Crystal  Symmetry  System  Method  Remark  WF [eV]
orthorhombic ScIrAl2 intermetallic  Cmcm  (001) surface, 3.5 Å thick  r²SCAN+SOC  -  3.59
Y2Ni2Ga  Immm  (010) surface, 5.3 Å film  r2SCAN meta-GGA  -  3.72
orthorhombic copper bismuth sulfide (Cu3BiS4)  Pmn2_1  (110) surface, 9.9 Å thick  r2SCAN meta-GGA  -  5.02
TiAu  -  (100) film, about 14 Å thick, with Pt for the outermost Au  vdW-DF  doubtful  3.82
rhombohedral lanthanum palladium phosphide (La2Pd6P)  R-3m  (0001) surface, 5.7 Å thick  r²SCAN+SOC  -  4.30
tetragonal TiTa8 intermetallic  I4/mmm  (100) surface, 19.6 Å thick  r2SCAN meta-GGA  -  3.81
NaPoSe2  I41/amd  (101) surface, 16.0 Å film  r²SCAN+D3(BJ)+SOC  -  4.20
hexagonal Zr2PdAl3 intermetallic  P6_3/mmc  (10-10) surface, 9.2 Å thick  HSEsol+SOC  -  3.78
orthorhombic titanium vanadium oxide (Ti2VO6)  Pnnm  (100) surface, 4.7 Å thick  DFT (PBEsol)  -  5.10
MoSi2-type AlAu2 (101) surface  -  12.4 Å thick  DFT (PBEsol)  -  4.78
tetragonal Mg3Zn2In intermetallic  P4/mmm  (110) surface, 9.2 Å thick  HSE06 hybrid DFT  -  3.78
IrCo  -  (010) film, about 8 Å thick ({0001} on the underlying hexagonal axes), with Pt for the outermost Co  BEEF-vdW  -  5.67